Computed values

r2SCAN gives FeCoNi2 [Cmmm] a principal component of the electric field gradient at the iron site of -2.67 ×10²¹ V/m², a Fe quadrupolar asymmetry parameter ηQ of 0.84, a principal component of the electric field gradient at the cobalt site of 2.63 ×10²¹ V/m², a Co quadrupolar asymmetry parameter ηQ of 0.56, an absolute value of the nuclear quadrupole coupling constant of cobalt of 26.7 MHz and a Co NQR frequency ν_NQR (highest line) of 5.53 MHz.
r2SCAN+rVV10 predicts that CuAuAl₂Te₄ [I-4] has a principal component of the electric field gradient at the copper site of 0.80 ×10²¹ V/m², a Cu quadrupolar asymmetry parameter ηQ of 0.00, an absolute value of the nuclear quadrupole coupling constant of copper of 4.26 MHz, a Cu NQR frequency ν_NQR (highest line) of 2.13 MHz, a principal component of the electric field gradient at the tellurium site of -15.4 ×10²¹ V/m² and a Te quadrupolar asymmetry parameter ηQ of 0.79.
r2SCAN predicts that MnFeP₂ [Pmc2₁] has a principal component of the electric field gradient at the manganese site of 2.30 ×10²¹ V/m², a Mn quadrupolar asymmetry parameter ηQ of 0.92, an absolute value of the nuclear quadrupole coupling constant of manganese of 18.4 MHz, a Mn NQR frequency ν_NQR (highest line) of 4.93 MHz, a principal component of the electric field gradient at the iron site of -5.37 ×10²¹ V/m² and a Fe quadrupolar asymmetry parameter ηQ of 0.66.
r2SCAN gives Ho₂NiAs₂ [P6₃/mmc] a principal component of the electric field gradient at the nickel site of 3.53 ×10²¹ V/m², a Ni quadrupolar asymmetry parameter ηQ of 0.00, an absolute value of the nuclear quadrupole coupling constant of nickel of 13.8 MHz and a Ni NQR frequency ν_NQR (highest line) of 6.92 MHz.
r2SCAN+rVV10 predicts that chalcopyrite MgSnSb₂ has a principal component of the electric field gradient at the antimony site of -33.4 ×10²¹ V/m², a Sb quadrupolar asymmetry parameter ηQ of 0.66, an absolute value of the nuclear quadrupole coupling constant of antimony of 438 MHz and a Sb NQR frequency ν_NQR (highest line) of 123 MHz.
r2SCAN gives Ni₃CuSi₆ [R-3m] a principal component of the electric field gradient at the copper site of -6.24 ×10²¹ V/m², a Cu quadrupolar asymmetry parameter ηQ of 0.00, an absolute value of the nuclear quadrupole coupling constant of copper of 33.2 MHz and a Cu NQR frequency ν_NQR (highest line) of 16.6 MHz.
r2SCAN gives LaCu₂GaSn [P4/nmm] a principal component of the electric field gradient at the lanthanum site of 4.55 ×10²¹ V/m², a La quadrupolar asymmetry parameter ηQ of 0.00, an absolute value of the nuclear quadrupole coupling constant of lanthanum of 22.7 MHz, a La NQR frequency ν_NQR (highest line) of 4.86 MHz, a principal component of the electric field gradient at the gallium site of -5.00 ×10²¹ V/m² and a Ga quadrupolar asymmetry parameter ηQ of 0.00.
r2SCAN gives Sr3CaO4 [Pm-3m] a principal component of the electric field gradient at the strontium site of -0.054 ×10²¹ V/m², a Sr quadrupolar asymmetry parameter ηQ of 0.00, an absolute value of the nuclear quadrupole coupling constant of strontium of 0.399 MHz, a Sr NQR frequency ν_NQR (highest line) of 0.067 MHz and a principal component of the electric field gradient at the calcium site of 0.00 ×10²¹ V/m².